a free-standing (011) film of 8 cation layers cut from monoclinic (P21/c) HfO2 (at +1.5% biaxial strain, bare) was studied in PBEsol on r²SCAN+rVV10 geometries (remark: not checked against measurements), where its surface energy (mean of both faces, relative to the equally strained crystal) equals 1.57 J/m2, its energy relative to the bulk monoclinic (P21/c) phase without strain equals 484.6 meV per cation, its energy of the equally strained crystal that it was cut from relative to the bulk monoclinic (P21/c) phase without strain equals 13.4 meV per cation and its magnitude of the difference between its faces' vacuum levels equals 0.00 eV.
Within r²SCAN, O vacancy with added H near the amorphous SiO$_{2}$/amorphous InGaZnO$_{4}$ interface (model 2) (distance from interface 2 into the amorphous SiO$_{2}$: 1.8 Å) (remark: one site in one model; includes a wider rearrangement of the stack; not checked against measurements) is found to have a binding energy (positive if bound) relative to a free H atom (charge +1 before and after) of 4.06 eV and a binding energy (positive if bound) relative to a free H atom (Fermi level at the CBM of amorphous InGaZnO4) of 3.12 eV.
the elementary step Mo(CO)3* + * → Mo(CO)2* + CO* on tetragonal MoSi2(112) with Si termination was studied in RPBE//rev-vdW-DF2, where its activation barrier from the adsorbed reactant equals 0.84 eV.
A C–N defect pair (C$_{\mathrm{i}}$–N$_{\mathrm{i}}$) in 4H-SiC (4H polytype, charge -1, C1 symmetry, local vibrational mode: the 2nd highest of 7, shared by the defect's N and C) was studied in r²SCAN, where its harmonic wavenumber equals 1253 cm-1, its harmonic wavenumber (¹⁵N in place of ¹⁴N at the defect's N) equals 1239 cm-1 and its harmonic wavenumber (¹³C in place of ¹²C at the defect's C) equals 1230 cm-1.
Within transition-state theory on RPBE//r²SCAN+rVV10, the reaction AsH3(g) → AsH2* + H* (dissociative adsorption; AsH2 goes to the In atom and H to the P atom) at two bonded surface atoms (bare In and bare P) on clean InP(110) surface (cell area 1.47 nm²) (remark: r2SCAN+rVV10 missed its lab check on barriers) is found to have a log10 of the rate of crossing the barrier in s⁻¹ (from the gas at 1 Torr, per free site, 400 °C) of -4.4, a log10 of the rate of crossing the barrier in s⁻¹ (from the gas at 1 Torr, per free site, 550 °C) of -3.0 and a log10 of the rate of crossing the barrier in s⁻¹ (from the gas at 1 Torr, per free site, 700 °C) of -2.1.
an isolated pair of neutral Tc and Hg atoms (lowest electronic state found) was studied in scalar-relativistic r²SCAN, where its highest occupied orbital energy (0.9 Å apart) equals -4.28 eV, its highest occupied orbital energy (1 Å apart) equals -4.37 eV, its highest occupied orbital energy (1.1 Å apart) equals -4.50 eV, its highest occupied orbital energy (1.2 Å apart) equals -4.57 eV, its highest occupied orbital energy (1.3 Å apart) equals -4.44 eV and its highest occupied orbital energy (1.4 Å apart) equals -4.25 eV.
Within r²SCAN on r²SCAN+rVV10 geometries, an N atom (bonded to 2 N) of intact adsorbed benzotriazole on non-crystalline Al$_{2}$O$_{3}$ carrying 7.2 OH per nm² of surface (0.90 nm⁻² coverage) (remark: one small patch, and a learned potential made the glass; the surface is metastable, as it has a lower form) is found to have a Bader charge of N (ground state) of -0.06 e, a Bader charge of N (with the core hole, counting its charge) of -0.37 e and an adsorbate's gain of Bader electrons with the core hole (which overstates the charge transfer) of 0.12.
O_i defect in amorphous In-Ga-Zn oxide, cation ratio In:Ga:Zn = 4:2:3 (site forming a peroxide in charge state 0, one O bonded to Ga (1.92 Å) and Zn (2.08 Å), the other to two Zn (1.94 and 1.99 Å), Fermi level at the CBM, relative to ½O$_{2}$) was studied in r²SCAN (remark: a learned potential made the glass; not checked against measurements, and a related check on crystals missed; a single hole may be bound too weakly; one site in one model), where its formation energy (charge -1) equals 0.46 eV.
The reaction O-H* + Ru(EtCp)2 → O-Ru(EtCp)* + EtCpH (Ru(EtCp)2 = bis(ethylcyclopentadienyl)ruthenium) at a full inhibitor layer of (dimethylamino)trimethylsilane (bound by SiMe3(NMe2) + H* → SiC3H9* + C2H7N; 3.9 per nm²) on non-crystalline Ta$_{2}$O$_{5}$ with 4.7 surface OH groups per square nanometer (supercell area 1.27 nm², p$_{gas}$ = 10 Pa) was studied in transition-state theory on ωB97M-V//r²SCAN+rVV10 (remark: not checked against measurements; crowded by its periodic images; from a constrained structure, not a true saddle; one patch of a glass that a learned potential made; the final products' energy is unknown; the slab has a lower form; with estimated vibrations), where its log10 of the net rate per site in s⁻¹, ignoring competing reactions (150 °C) equals -74.5, its log10 of the net rate per site in s⁻¹, ignoring competing reactions (250 °C) equals -60.7 and its log10 of the net rate per site in s⁻¹, ignoring competing reactions (350 °C) equals -51.3.
Within r²SCAN+rVV10, a surface Ir atom (bonded to H and 9 Ir, and to B of the adsorbate; 0.1 Å above the adsorbate-free surface's top heavy atom; one of 3 alike) beside intact adsorbed BH3 on pristine iridium (111) substrate (0.98 nm⁻² coverage) (remark: at best metastable, as a reacted form is lower) is found to have a bond length Ir-H of 1.80 Å, a shortest bond length Ir-Ir of 2.68 Å, a longest bond length Ir-Ir of 2.81 Å and a bond length Ir-B (to the adsorbate) of 2.12 Å.
Within LAK on r²SCAN geometries, an H atom (of a hydroxyl; nearest O at 0.973 and 1.96 Å; its O has Zn at 2.05 Å (which has 3 O), In at 2.14 Å (5 O)) at interstitial H (charge -1; as a hydroxyl; nearest metals Zn at 2.6 Å, In at 2.8 Å, Ga at 2.9 Å, Ga at 2.9 Å and In at 3.1 Å) in amorphous InGaZnO$_{4}$ with a low mass density of 5.53 g cm⁻³ (remark: such values missed their lab check, which had only other elements; a learned potential made the glass; it may ionize in a larger cell; metals trap two of the electrons, and in HSE06 such forms are almost never as stable as charge +1) is found to have a quadrupole coupling C_Q of ²H of 0.269 MHz and a field-gradient asymmetry η of 0.03.
Within rev-vdW-DF2, decomposition of adsorbed Ru(PF$_{3}$)$_{5}$ to adsorbed Ru(PF$_{3}$)$_{4}$ and adsorbed PF$_{3}$ on Ru(0001) with 3.8 preadsorbed N atoms per nm² (supercell area of 1.59 nm²) (remark: this method missed its lab check on clean surfaces' barriers; an adsorbed state may be short-lived; the barrier may be too high, as the path starts above the reactants' lowest state; further bonds break past the saddle) is found to have a reverse activation barrier from the separately adsorbed products of 3.20 eV.
Within B2GP-PLYP-D3(BJ)//ωB97X-D3(BJ), the gas-phase dissociative electron attachment e⁻ + P(OMe)3 → P(OMe)2⁻ + OCH3 (remark: not checked against measurements) is found to have a thermochemical threshold energy at 0 K of 3.42 eV.
Within transition-state theory on ωB97M-V//r²SCAN+rVV10, hexanethiol adsorbed on amorphous Si3N4 with 4.3 NH2 and 4.3 NH per nm² (1.16 nm² cell) (remark: not checked against measurements; one patch of a glass that a learned potential made; the slab has a lower form) is found to have a Arrhenius activation energy of molecular desorption (250 °C) of 0.81 eV, a log10 of the rate constant of molecular desorption in s⁻¹ (150 °C) of 8.2, a log10 of the rate constant of molecular desorption in s⁻¹ (250 °C) of 10.1, a log10 of the rate constant of molecular desorption in s⁻¹ (350 °C) of 11.3 and a log10 of the rate constant of molecular desorption in s⁻¹ (450 °C) of 12.2.
Within rev-vdW-DF2, the surface reaction CHCHCCCH(a) → CHCCCH(a) + CH(a) over Si-terminated IrSi(011) (axes b < a < c) (remark: this method missed its lab check) is found to have an activation barrier from the adsorbed reactant of 1.74 eV.
Within GGA-PBEsol, polar o-Hf$_{0.5}$Zr$_{0.5}$O$_{2}$ with 6.25% of the cations replaced by Al and 1.56% of the O sites left vacant as compensation (film orientation (001), +1% biaxial strain, Hf$_{15}$Zr$_{15}$Al$_{2}$O$_{63}$ simulation cell, one quasi-random structure) (remark: not checked against measurements) is found to have a mean static permittivity (at fixed strain) of 27.1, a static permittivity normal to the film (at fixed strain) of 30.3, a mean optical permittivity of 5.20, a static permittivity along the long axis a (at fixed strain) of 21.8, a static permittivity along b (at fixed strain) of 29.3 and a static permittivity along the polar axis c (at fixed strain) of 30.3.
gaseous La(SiH3)3 (name: tris(silyl)lanthanum) was studied in ωB97M-V//ωB97X-D3(BJ), where its Si 3p share of the orbital emptied by vertical ionization equals 57 %, its La 5d share of the orbital emptied by vertical ionization equals 23 %, its H 1s share of the orbital emptied by vertical ionization equals 9 %, its Si 3s share of the orbital emptied by vertical ionization equals 6 % and its root-mean-square radius of the orbital emptied by vertical ionization equals 2.5 Å.
Within RPBE//rev-vdW-DF2, dissociation of adsorbed I2 into 2 I adatoms on the Al-terminated Al$_{3}$Ti(110) surface (remark: no saddle, as the path falls straight to the products; a reactant or product has no intact minimum) is found to have an energy of the proposed path's top relative to the gas-phase reactant of -1.91 eV.
Within transition-state theory on r²SCAN+rVV10, HfI4 adsorbed on a full inhibitor layer of (dimethylamino)trimethylsilane (bound by SiMe3(NMe2) + H* → SiC3H9* + C2H7N; 2.8 per nm²), less one molecule per cell, on non-crystalline SiO$_{2}$ with 4.1 surface OH groups per square nanometer (surface cell area 1.45 nm²) (remark: not checked against measurements; one patch of a glass that a learned potential made; the slab has a lower form; with estimated vibrations) is found to have a Arrhenius activation energy of molecular desorption (250 °C) of 0.74 eV, a log10 of the prefactor of molecular desorption in s⁻¹ (250 °C) of 18.2, a log10 of the rate constant of molecular desorption in s⁻¹ (150 °C) of 9.3, a log10 of the rate constant of molecular desorption in s⁻¹ (250 °C) of 11.0 and a log10 of the rate constant of molecular desorption in s⁻¹ (350 °C) of 12.1.
O vacancy near the amorphous Al$_{2}$O$_{3}$/amorphous SiO$_{2}$ interface (2.1 Å into the amorphous Al2O3 from interface 1, total charge +1, reaction: H in the O vacancy → the vacancy + H on a nearby anion) was studied in HISS (remark: one path at one site in one model; the products have a lower arrangement; not checked against measurements), where its reverse barrier equals 0.51 eV and its reaction energy (final less initial state) equals 2.74 eV.
the surface reaction Ta(NH$_{3}$)I$_{5}$(a) → Ta(NH$_{3}$)I$_{4}$(a) + I(a) on the N termination of ε-TaN(10-11) was studied in optB88-vdW//rev-vdW-DF2 (remark: this method puts whole depositions too far uphill), where its reaction energy (each species adsorbed separately) equals -3.44 eV.
Within r²SCAN+rVV10, tBuNH2 adsorbed on TiN(111), with a full layer of NH in the places of the next N (coverage 1.08 per nm², intact) (remark: an idealized termination) is found to have a net Bader charge on the adsorbate of -0.01 e and a work function change on adsorption of 0.17 eV.
Within harmonic transition-state theory on r²SCAN+rVV10//rev-vdW-DF2, the reaction cyclo[CCCHCHCH]* → CCHCHCHC* on Si-terminated ZrSi2(021) (axes c < a < b) (remark: the same calculation in rev-vdW-DF2 missed its lab check on barriers; the saddle has no imaginary mode on a rigid slab) is found to have a log10 of the forward rate constant in s⁻¹ (200 °C) of 0.3, a log10 of the forward rate constant in s⁻¹ (300 °C) of 2.5, a log10 of the forward rate constant in s⁻¹ (400 °C) of 4.1 and a log10 of the backward rate constant in s⁻¹ (300 °C) of 9.0.
Within rev-vdW-DF2, Pt-doped Ti(0001) (one substitutional dopant, site 2.2 Å below the surface) (remark: magnetic, but relaxed without spin) is found to have a height of Pt above the clean surface's top atoms of -2.38 Å, a displacement of Pt from the lattice site of 0.24 Å, a distance from Pt to the nearest Ti of 2.62 Å, a Bader charge of Pt of -2.32 e and a largest displacement of a host atom of 0.38 Å.